1. tBuOH adsorbed on bare TiN(100), non-dissociative adsorption, θ = 0.86 nm⁻²: r2SCAN+rVV10 net QTAIM charge of the adsorbate -0.04 e, ΔΦ_ads -0.59 eV
2. transition state of the gas-phase reaction HfCpCl3 + cyclo[NHSiH2NHSiH2] → Hf(NHSiH2NHSiH2(cyclo[CHCHCHCHCH]))Cl3, singlet path; second reactant: a molecular model of a silazane ring of two Si; surface modeled: silicon nitride: ωB97X-D3(BJ) (remark: another of the model's groups binds in the highest saddle, which may lie too low) C–Si Mayer BO (additional inter-reactant bond) 0.31, Σq_Hirshfeld (atoms of reactant 1) -0.09 e
3. a-InGaZnO₄ obtained at a quenching rate of 3 K ps⁻¹, O atom (bonded to 2 Ga and 1 Zn; 2.69 Å from the defect) at interstitial H (charge -1; as a hydroxyl; nearest metals Ga at 2.4 Å, Zn at 2.5 Å, Zn at 2.6 Å, In at 2.7 Å and In at 2.8 Å): r2SCAN (remark: such values missed their lab check; a learned potential made the glass; metals trap two of the electrons, and in HSE06 such forms are almost never as stable as charge +1; includes a lasting rearrangement of the glass) ¹⁷O NMR quadrupolar coupling parameter C_Q 5.42 MHz, EFG tensor asymmetry 0.77
4. 4H-SiC(0001), with one OH on each top Si atom, reaction O-H* + Ru(EtCp)2 → O-Ru(EtCp)* + EtCpH (Ru(EtCp)2 = bis(ethylcyclopentadienyl)ruthenium), 0.98 nm² cell: r2SCAN+rVV10 (remark: this method missed its lab check on barriers; a higher saddle may lie on the way; crowded by its periodic images; on the hexagonally stacked one of this polytype's two terraces; the saddle covers only part of the step) activation barrier relative to the adsorbed state 2.78 eV, apparent barrier (transition state vs. separated reactants) 1.98 eV
5. N vacancy in TiN(111)/m-HfO₂(001)/TiN(111), within the electrode, d = 3.5 Å from interface 1, site with 6 Ti bonds, 6.3×10¹³ cm^-2: r2SCAN (remark: one site in one model; only its sign was checked against measurements) electron Schottky barrier shift (positive if the effective work function rises) 0.01 eV
6. In-Ga-Zn oxide (amorphous, 1:1:4 metal atomic ratio), Zn atom (bonded to 4 O and 1 H; to 4 O without the defect; 1.87 Å from the defect) at interstitial H (charge -1; as H on metal; nearest metals Zn at 1.6 Å, Zn at 1.9 Å, Zn at 2.6 Å, Zn at 2.8 Å and Zn at 2.9 Å): HSE06 on r2SCAN geometries (remark: such values missed their lab check; a learned potential made the glass; usually not the lowest form at this charge; includes a lasting rearrangement of the glass) nuclear quadrupole coupling constant C_Q of ⁶⁷Zn 18.8 MHz
7. the reaction Ru(PF2)2(PF3)* → Ru(PF2)2* + PF3* on Ru(0001): harmonic transition-state theory on rev-vdW-DF2 (remark: this method missed its lab check on barriers; a ligand is bound by another atom than usual) log10 kf(200 °C) in s⁻¹ 8.2, log10 kf(300 °C) in s⁻¹ 9.0, log10 kf(400 °C) in s⁻¹ 9.6
8. gas-phase reaction e + RuF₆ → RuF₅ + F⁺ + 2e: B2GP-PLYP-D3(BJ)//ωB97X-D3(BJ) (remark: not checked against measurements) thermodynamic threshold (T = 0 K) 19.32 eV
9. a-SiO₂ (4.1 OH/nm²), reaction O-H* + HfCpCl3 → O-Hf(C5H5)Cl2* + HCl (HfCpCl3 = trichloro(cyclopentadienyl)hafnium), lateral cell area 1.45 nm², under 10 Pa of gas: transition-state theory on ωB97M-V//r2SCAN+rVV10 (remark: r2SCAN+rVV10 missed its lab check on sticking probabilities; a lower path may exist; one patch of a glass that a learned potential made; the slab has a lower form) common logarithm of the net per-site reaction rate in s⁻¹ at 150 °C, competition from other reactions ignored 2.1, common logarithm of the net per-site reaction rate in s⁻¹ at 250 °C, competition from other reactions ignored 1.3, common logarithm of the net per-site reaction rate in s⁻¹ at 350 °C, competition from other reactions ignored 0.7, common logarithm of the net per-site reaction rate in s⁻¹ at 450 °C, competition from other reactions ignored 0.3
10. reaction Ti(N(CH3)2)4* + H* → Ti(N(CH3)2)3* + HN(CH3)2* on Si-terminated TiSi(210) (axes b < c < a): optB88-vdW//rev-vdW-DF2 (remark: this method puts whole depositions too far uphill) reaction energy with each species adsorbed separately -1.16 eV
11. protolytic elimination of HCl from SiCl₄ + N₂H₄ to form SiCl₃NHNH₂ in the gas phase: ωB97X-D3(BJ) ΔSr(T = 298 K, P = 1 bar) 4.4 J/(mol K), ZPE correction to ΔH_rxn -11.7 kJ mol⁻¹
12. tetragonal (P42/nmc) ZrO2 with Ca on 3.12% of the cation sites and compensating vacancies on 1.56% of the O sites, clamped to the polar phase's (111) plane at +2% biaxial strain, in its own lowest orientation, one quasi-random Zr31CaO63 cell: r2SCAN+rVV10 (remark: the tetragonal cell is distorted, and is tetragonal only on average) volume/cation 34.38 Å^3, σin-plane, mean (+ tensile, − compressive) 3.8 GPa
13. dissociative ionization of gaseous Si(SiCl₃)Cl by electron impact to give SiCl + SiCl₃⁺ + 2 e⁻: r2SCAN-D4//ωB97X-D3(BJ) (remark: not checked against measurements) thermodynamic threshold (T = 0 K) 10.32 eV
14. gas-phase dissociation GeEtCl3 → GeEtCl2 + Cl: B2GP-PLYP-D3(BJ)//ωB97X-D3(BJ) (remark: not checked against measurements) bond dissociation energy at 0 K 4.00 eV
15. interstitial vanadium inside the layer in free-standing monolayer 2H-WSe2: r2SCAN+rVV10 (remark: the same atoms are lower as another defect; not checked against measurements) binding energy of the free neutral atom to the sheet (positive if bound) 1.59 eV
16. reaction Al(N(CH3)2)(C2H5)2* → Al(N(CH3)2)(C2H5)* + C2H5* on Al/Sc-terminated Al3Sc(111): optB88-vdW//rev-vdW-DF2 (remark: the same calculation in rev-vdW-DF2 missed its lab check) activation energy (Ea) relative to the adsorbed reactant state 0.54 eV, ETS relative to the gas-phase reactant -1.40 eV
17. hydroxylated β-Ga2O3(010), with 5.8 terminal OH and 5.8 bridging OH per nm², reaction O-GaMe2* + O → O-GaMe(CH2)* + OH (hydrogen abstraction by a radical; following O-H* + GaMe3 → O-GaMe2* + CH4; the grafted Ga is bonded to one O and one OH of the surface), 1.37 nm² cell: HSE06-D3(BJ)//r2SCAN+rVV10 (remark: not checked against measurements; a spin crossing wasn't calculated) Ea from the adsorbed state 0.31 eV, apparent activation energy (TS relative to the separated reactants) -0.01 eV
18. splitting of adsorbed cyclo[CH(SiH₂)CHCHCHCH] into adsorbed Cp and adsorbed SiH₂ on the Si-terminated (101̄2) facet of TaSi₂: r2SCAN+rVV10//rev-vdW-DF2 (remark: the same calculation in rev-vdW-DF2 missed its lab check) activation energy (Ea) relative to the adsorbed reactant state 1.12 eV
19. MgO:Be (rock salt, 5 Be_Mg in 16 f.u.), one quasi-random structure, cell and atomic positions fully optimized: HSE06 on r2SCAN+rVV10 geometries (remark: not checked against measurements) ΔE vs. 0.687 rocksalt MgO + 0.313 wurtzite BeO 325.1 meV per formula unit
20. Ne–Re pair (neutral atoms, isolated), vs. Ecm, classical scattering on the repulsive part of V(r), lowest state found: scalar-relativistic CCSD(T) (remark: not checked against measurements) momentum-transfer cross section at 100 eV 3.34 Å², momentum-transfer cross section at 300 eV 1.97 Å²
21. rutile cell of 8 TiO₂ formula units in which silicon replaces 1 of the titanium atoms, (001) film biaxially strained by 0%, C2/m structure, indexed on the parent rutile cell with a ≤ b, single domain, clamped at constant strain, 0 K: LDA (remark: the same calculation in r2SCAN+rVV10 missed its lab check; undoped rutile TiO2 comes out much too soft) lowest principal static dielectric constant 77.3, middle eigenvalue of ε_static 83.6, largest principal static dielectric constant 123
22. the gas-phase dissociative electron attachment e⁻ + Pt(O2CH) → Pt⁻ + O2CH: CCSD(T)//ωB97X-D3(BJ) (remark: not checked against measurements) thermodynamic threshold (T = 0 K) 1.05 eV
23. GaN, Siᵢ, net charge +4 e: PBEsol (partly with r2SCAN force constants) + T-matrix (remark: not checked against measurements; the defect's scattering is probably a little low; a weak resonance can come from the cell's size) resonant frequency of phonon–defect scattering 2.7 THz
24. reactant complex of the gas-phase reaction Ru(cymene) + Si(OH)4 → RuH(OSi(OH)3)(cymene), triplet; second reactant: a molecular model of a silanol, in a model with no Si-H; surface modeled: silica; cymene: p-cymene: PBE0-D3(BJ)//ωB97X-D3(BJ) (ωB97X-V for some structures) (remark: not checked against measurements) ΔH(298 K) relative to separated reactants -72.2 kJ mol⁻¹
25. protolytic elimination of H₂ from SiH₂Cl₂ + H₂O₂ to form SiHCl₂OOH in the gas phase: PBE0-D3(BJ)//ωB97X-D3(BJ) (remark: the same calculation in ωB97M-V missed its lab check on activation energies) H(TS) − H(separated reactants) at 298 K on the singlet (S = 0) surface 117.8 kJ mol⁻¹
26. anatase TiO2 with 1 La for Ti and 1 P for Ti in 8 formula units, lowest arrangement found, stress-free, space group P1, the ideal anatase cell's axes a ≤ b: LDA (remark: the same calculation in PBEsol on the r2SCAN+rVV10 structure missed its lab check; the anatase cell is probably only metastable; the anatase cell is partly reconstructed) electronic dielectric constant along a 5.55, ion-clamped dielectric constant along b 4.86, optical-frequency dielectric constant for E ∥ c 4.85
27. a-Al₂O₃ (7.2 OH/nm²), C atom (bonded to 3 H and C) of intact adsorbed butanal, surface concentration Γ = 0.90 nm⁻²: HSE06 ΔSCF on r2SCAN+rVV10 geometries (remark: one small patch, and a learned potential made the glass; the surface is metastable, as it has a lower form) BE(C 1s) relative to E_vac of the surface prior to adsorption (single-line experimental calibration) 290.69 eV
28. a free-standing (101) film of 8 cation layers cut from polar orthorhombic (Pca21) ZrO2, polar axis c, with 4 H2O taken up on each face per 37 Å² cell: LDA on r2SCAN+rVV10 geometries (remark: not checked against measurements; it may have no barrier to the lower form; some molecules are loosely bound and turn easily; sensitive to the arrangement of H; only metastable) vacuum level of the positively polarized surface relative to the negatively polarized surface -2.79 eV
29. Si(CH3)3(N(C(CH3)(NCH3))(CH3)) adsorbed on Ir(111): rev-vdW-DF2 minimum adsorbate–surface N–Ir distance 2.09 Å, minimum adsorbate–surface C–Ir distance 2.10 Å, longest carbon-nitrogen bond length in the adsorbate 1.55 Å, d_C–C of the adsorbed species 1.52 Å, intra-adsorbate N–Si bond length 1.88 Å, longest silicon-carbon bond length in the adsorbate 1.89 Å
30. one Zn atom on free-standing monolayer 1H-WS2 with two S vacancies, one in each face and as close as they can be: rev-vdW-DF2 on r2SCAN+rVV10 geometries (remark: not checked against measurements) penetration barrier through the sheet from the landing site 3.90 eV
31. surface decomposition of SiClI* to SiI* + Cl* on the Si termination of TiSi₂(111) in the C54 phase: harmonic transition-state theory on rev-vdW-DF2 (remark: this method missed its lab check on barriers; no saddle was found on the path) log10 kf(200 °C) in s⁻¹ 7.8, log10 kf(300 °C) in s⁻¹ 8.8, log10 kf(400 °C) in s⁻¹ 9.5, log₁₀(k_−1/s⁻¹), reverse step, per site with θ = 1 for each reacting adsorbate, T = 300 °C 9.6
32. a-Si₃N₄ surface at coverages of 4.3 nm⁻² for NH₂ and 4.3 nm⁻² for NH, surface N atom (bonded to H and Si, and to Si of the adsorbate; 0.3 Å below the adsorbate-free surface's top heavy atom) beside reacted SiHMe3 (split into C3H9Si (on N) and H (on Si)), surface concentration Γ = 0.86 nm⁻²: r2SCAN ΔSCF on r2SCAN+rVV10 geometries (remark: its lab check passed, but had no case like this; one small patch, and a learned potential made the glass; the surface is metastable, as it has a lower form; other products may be lower) BE(N 1s) relative to E_vac of the surface prior to adsorption (single-line experimental calibration) 401.45 eV, N 1s binding energy shift relative to the substrate peak 0.43 eV, initial-state contribution to the N 1s core-level shift relative to the substrate peak 0.04 eV, relaxation contribution to the N 1s chemical shift with respect to the substrate peak 0.39 eV